compound & space group & case & theory & cell volume per atom [Å³ per atom] \\
\hline
ordered Ta$_{0.5}$Nb$_{0.5}$N & Imm2 & +3% uniaxial strain parallel to [001] & MACE-MPA-0 (machine-learned potential) & 11.1 \\